Calculated properties

amorphous ternary oxide containing gallium and zinc in a mole ratio of 5 to 1, Ga atom (bonded to 4 O; 2.61 Å from the defect) at an O vacancy with one H 3.9 Å away (charge +1; as H on metal; the missing O was bonded to 3 Ga; the metals nearest to the vacant site are Ga at 1.8 Å, Ga at 2.1 Å, Ga at 2.4 Å, Ga at 2.9 Å and Ga at 3.2 Å); DFT (r2SCAN) (remark: such values missed their lab check; a learned potential made the glass); ⁷¹Ga quadrupole coupling constant (C_Q): 21.5 MHz; η (EFG): 0.84
amorphous ternary oxide containing gallium and zinc in a mole ratio of 1 to 1, Ga atom (bonded to 5 O; to 4 O without the defect; 2.43 Å from the defect) at an O vacancy holding two H (charge +2; as one H on metal and a hydroxyl; the missing O was bonded to 2 Ga and 1 Zn; nearest metals Ga at 1.5 Å, Zn at 2.4 Å, Ga at 2.5 Å, Zn at 3.1 Å and Zn at 3.3 Å); LAK on r²SCAN geometries (remark: such values missed their lab check; a learned potential made the glass); ⁷¹Ga quadrupole coupling constant (C_Q): -27.5 MHz
amorphous ternary oxide containing indium and gallium in a mole ratio of 1 to 5, Ga atom (bonded to 4 O; 3.90 Å from the defect) at interstitial H (charge -1; as a hydroxyl; nearest metals Ga at 2.6 Å, Ga at 2.6 Å, Ga at 2.8 Å, Ga at 2.8 Å and In at 3.0 Å); LAK on r²SCAN geometries (remark: such values missed their lab check; a learned potential made the glass; the structure isn't a minimum in HSE06; metals trap two of the electrons, and in HSE06 such forms are almost never as stable as charge +1; includes a lasting rearrangement of the glass; the sign means little, as η is near 1); ⁷¹Ga quadrupole coupling constant (C_Q): 18.7 MHz
non-crystalline In–Ga–Zn oxide with [In]:[Ga]:[Zn] = 1:2:1, Ga atom (bonded to 4 O; to 5 O without the defect; 2.07 Å from the defect) at an O vacancy with two H 2.2 and 4.7 Å away (charge +2; as one H on metal and a hydroxyl; the missing O was bonded to 2 In, 1 Ga and 1 Zn; the metals nearest to the vacant site are Zn at 2.0 Å, Ga at 2.1 Å, In at 2.5 Å, In at 2.9 Å and Ga at 3.2 Å); LAK on r²SCAN geometries (remark: such values missed their lab check; a learned potential made the glass); ⁷¹Ga quadrupole coupling constant (C_Q): 13.7 MHz